Simulation summary

## Ni 4-atom cluster supported on TiN(111) with a complete O layer occupying the next layer of N sites, most stable 3D or vertical isomer
r2SCAN+rVV10 results
remark: an idealized termination
minimum intra-cluster Ni-Ni bond length: 2.25 Å
d_min(O_surf): 1.86 Å
sum of the Bader charges of the cluster atoms: 1.21 e
net spin magnetization of the cluster by Hirshfeld partitioning: 3.6 μB
binding energy of the cluster to the surface, relative to the free cluster in the same frozen geometry (positive if bound): 4.75 eV